Simulation summary

According to PBEsol on HSE06 geometries, the vacancy-magnesium pair (V_N–Mg_Si) in beta-Si₃N₄ (charge 0, spin 1/2, on the N site with 3 Si at a mean 1.73 Å, about Cs symmetry, nucleus: Mg with 3 N at 1.93 to 1.94 Å, part of the defect, 3.2 Å from the atom with the most spin) (remark: this charge is never the stable one) has a ²⁵Mg quadrupolar coupling constant CQ of 21.6 MHz and a N↑ − N↓ in the atom's Voronoi cell of 0.109 electrons.

According to harmonic transition-state theory on optB88-vdW//rev-vdW-DF2, the surface reaction cyclo[CH(SiI₂)CHCHCHCH](ads) → cyclo[CH(SiI)CHCHCHCH](ads) + I(ads) on MnP-type RhSi(011) (Si termination, b < a < c setting) (remark: the same calculation in rev-vdW-DF2 missed its lab check on barriers) has a log10 of the rate constant of the forward reaction in s⁻¹ at 200 °C of 10.5, a log10 of the rate constant of the forward reaction in s⁻¹ at 300 °C of 10.8, a log10 of the rate constant of the forward reaction in s⁻¹ at 400 °C of 11.1 and a log10 kb (s⁻¹ per site, unit coverages) at 300 °C of 11.4.

According to r2SCAN ΔSCF on r2SCAN+rVV10 geometries, a Si atom (bonded to O and 3 C) of intact adsorbed SiMe3(OMe) on bare CoSi2(111), ending in a Si-Co-Si trilayer (coverage 0.91 per nm²) (remark: its lab check passed, but had no case like this) has an initial-state contribution to the Si 2p3/2 core-level shift relative to the substrate peak of 0.36 eV.

According to RPBE ΔSCF on r2SCAN+rVV10 geometries, an Al atom (bonded to 2 C and Cl, and to 2 Ru and Al of the surface) of intact adsorbed AlMe2Cl on bare RuAl(110) (coverage 1.00 per nm²) (remark: its lab check passed, but had no case like this; its calibration, in a metal, may not carry over; at best metastable, as a reacted form is lower) has a BE(Al 2p3/2) relative to the Fermi edge with single-line experimental calibration of 72.96 eV.

At the optB88-vdW//rev-vdW-DF2 level, Ru(cyclo[CH2CHCHCHCHCH])(cymene) adsorbed on Ru(10-15) (cymene: p-cymene) (remark: the same calculation in rev-vdW-DF2 missed its lab check) shows a formation energy referenced to solid Ru and gas-phase CH₄ and H₂ of 10.39 eV.

At the detailed balance with unit sticking on rev-vdW-DF2 level, the SiCl₃CH₃ adsorbate on Ni(111) (remark: this method missed its lab check on binding energies) shows a log10 k_des (s⁻¹) at 200 °C of 11.4, a log10 k_des (s⁻¹) at 300 °C of 12.1 and a log10 k_des (s⁻¹) at 400 °C of 12.6.

According to DFT (r2SCAN), the fcc Rh(111) / 7.1 C atoms per nm² / fcc Rh(111) junction (listed from the bottom up, close-packed rows parallel, the two leads twinned) (remark: an idealized interface) has a mean net atomic charge of interlayer C (Bader analysis) of -0.60 e and a d_min(C-Rh) of 1.99 Å.

At the transition-state theory on r2SCAN+rVV10 level, the reaction O-H* + Ru(cymene)(chd) → O-Ru(cymene)(chd·H)* (Ru(cymene)(chd) = (1,3-cyclohexadiene)(p-cymene)ruthenium) at a full inhibitor layer of (dimethylamino)trimethylsilane (bound by SiMe3(NMe2) + H* → SiC3H9* + C2H7N; 2.8 per nm²), less one molecule per cell, on OH-terminated amorphous SiO₂ (4.1 OH nm⁻²) (surface cell area 1.45 nm², p = 10 Pa) (remark: not checked against measurements; an unconfirmed saddle; one patch of a glass that a learned potential made; the slab has a lower form; with estimated vibrations) shows an Arrhenius activation energy for reaction from the adsorbed state (250 °C) of 1.25 eV, a log10(A / s⁻¹) for the reaction from the adsorbed state at 250 °C of 12.0, a log10 of the surface reaction rate constant relative to the adsorbed state, k in s⁻¹, T = 250 °C of -0.1, a common logarithm of the rate coefficient for the reverse process (per second) at 250 °C of 8.8 and a log₁₀ of the forward reaction rate per surface site (s⁻¹) at 250 °C, back reaction ignored of -7.3.

At the r2SCAN+rVV10 on rev-vdW-DF2 geometries level, an ordered monolayer of the carboxylic acid C3H6O2 (R-COOH → RCOO* + H*, R = ethyl, H* on a surface anion) on unmodified ZrO₂(1̄11) in the monoclinic phase (molecules packed at 2.25 per nm², 1 to a cell) (remark: this kind of calculation missed its lab check; such changes were mostly too negative) shows a surface-dipole contribution to the work function change on coating (vacuum-level step, no band bending) of -1.48 eV.

At the r2SCAN+rVV10 level, N2 adsorbed on W(110), with half a layer of O in threefold hollows (2×1) (coverage 0.88 per nm², intact) shows a Bader charge on the adsorbate (net, positive for electron loss) of -0.22 e and a work function change upon adsorption of -0.01 eV.

According to PBE0-D3(BJ)//ωB97X-D3(BJ), the reaction SiH₃(SH)(g) → SiH₃(g) + SH(g) (remark: not checked against measurements) has a ΔE_diss(0 K) of 3.64 eV.

At the r2SCAN+rVV10 level, CF2 adsorbed on bare Ta(110) (coverage 0.81 per nm², intact) (remark: at best metastable, as a reacted form is lower in r2SCAN+rVV10) shows a Bader charge on the adsorbate (net, positive for electron loss) of -1.18 e and a work function change upon adsorption of -0.09 eV.

According to r2SCAN+rVV10, one Ti atom on free-standing monolayer h-BN with a six-atom hole (one ring) whose 6 rim atoms each carry one H (at the first-order saddle point of the penetration path) (remark: an electronic state is unsure) has a distance from the sheet's mid-plane of 0.13 Å, a net Bader charge of Ti of 0.95 e, a Hirshfeld magnetic moment of Ti of 1.77 μ_B, a M_tot of 2 μ_B, a nearest-neighbour Ti–H distance of 1.83 Å and a nearest-neighbour Ti–B distance of 2.16 Å.

At the r2SCAN+rVV10//rev-vdW-DF2 level, the CHC(O)O adsorbate on Cu(111) (remark: the same calculation in rev-vdW-DF2 missed its lab check) shows a formation energy relative to CH₄(g), H₂O(g) and H₂(g) of 4.29 eV.

At the DFT (r2SCAN) level, a single interstitial La atom in a-SiOCN:H with 11% H (charge state q = +1, arithmetic mean over cells) (remark: not checked against measurements; the glass is a bond-switching model; a lower path may be missing) shows a migration barrier over 10 Å from the lowest-energy site of 3.81 eV.

According to HSE06-D3(BJ)//r2SCAN+rVV10, HfCl4 adsorbed on a-Al₂O₃ with 7.2 F/nm² (1.11 nm² supercell) (remark: not checked against measurements; includes a rearrangement of the surface; one patch of a glass that a learned potential made; the slab has a lower form) has a molecular adsorption energy, E(surface + molecule) − E(surface) − E(molecule) of -1.68 eV.

According to ωB97M-V//r2SCAN+rVV10, the ligand transfer F* + SiCl4 → Cl* + SiFCl3, which hands Cl to a top Zn atom (originally bonded to 5 F) on ZnF2(110) (1.65 nm² cell) (remark: r2SCAN+rVV10 missed its lab check on barriers) has a reaction barrier with respect to the adsorbed reactant of 0.60 eV, a transition-state energy relative to the separated reactants of -0.16 eV, an activation energy of the reverse reaction, measured from the adsorbed products of 0.85 eV and a max_(i<j) (Ej − Ei) along the reaction path, including desorption of 0.60 eV.

At the PBE0-D3(BJ) level, the gas-phase reaction Ge(NEt2)4 + HF → GeF(NEt2)3 + HNEt2 (remark: not checked against measurements; the reactants first form a complex; the barrier from the reactants' complex may be much higher) shows an apparent enthalpy barrier of the single step at 298 K, relative to infinitely separated reactants of 1.1 kJ/mol and a ΔS_act at 298 K, 1 bar (one step, reactants at infinite separation) of -169 J/(mol K).

At the r2SCAN+rVV10 level, one Zn atom on free-standing graphene with a four-atom hole (one C and its three neighbours) (where it lands, in a periodic sheet of 68 atoms) shows a work function on the side with the atom of 4.93 eV.

According to DFT (r2SCAN), off-center N on the Al site in Mo₃Al (No. 223) has an Ω_rel (supercell size: 216 sites) of -2.6 Å3, a shortest defect–Mo distance of 1.95 Å and an off-center displacement of the N defect atom of 1.04 Å.

At the HSE06 (relaxed in HSE06) level, a single N-for-O substitution in an amorphous oxide with cation composition In:Ga:Zn = 4:1:1 (O position, pre-defect bond distances (Å): 2.00 (Ga), 2.07 (Zn), 2.27 (In), 2.30 (In), EC − EF = 0, ref. ½N₂ and ½O₂) (remark: a learned potential made the glass; not checked against measurements, and a related check on crystals missed; one site in one model; includes a lasting rearrangement of the glass) shows an E_f (q = 0) of 4.99 eV.

According to RPBE on rescaled r2SCAN geometries, a free-standing 0.78 nm thick (110) film of Mo3Si (Pm-3n) (9 atomic layers, both faces Si-terminated, 300 K, current along [1-10]) (remark: not checked against measurements) has a ballistic conductance per unit width at E − EF = -0.2 eV of 4.85 G₀/nm, a ballistic conductance per unit width at E − EF = -0.1 eV of 5.54 G₀/nm, a ballistic conductance per unit width at E − EF = +0.1 eV of 4.22 G₀/nm and a ballistic conductance per unit width at E − EF = +0.2 eV of 4.75 G₀/nm.

At the r2SCAN-D4//ωB97X-D3(BJ) level, the removal of one hydrogen atom from an isolated GeH₃I molecule to leave GeH₂I (remark: not checked against measurements) shows a ΔE_diss(0 K) of 3.30 eV.

According to rev-vdW-DF2, one nitrogen atom incorporated on the rhodium sublattice of RhAl at 2.3 Å below the Al/Rh-terminated (110) face (N moves off-site on relaxation) (remark: metastable, as the impurity lies lower away from the site) has a perpendicular height of nitrogen measured from the outermost atoms of the clean surface of -3.01 Å, a shift of N from its lattice site of 1.12 Å, a shortest d(N–Al) of 1.97 Å, a shortest d(N–Rh) of 2.10 Å, a net Bader charge of N of -2.04 e and a maximum relaxation distance of any host atom of 0.26 Å.